Computed values

- Gd3Si5 in contact with Si(001): r²SCAN with HSE06 band edges (remark: this method failed its lab check; 4f levels left out) electron barrier height 0.29 eV, hole barrier height 0.83 eV
- P63/mmc BN(0001) on P63/mmc Ti(0001): r²SCAN+rVV10 (remark: this method missed its lab check) out-of-plane static ε_r of the film 3.26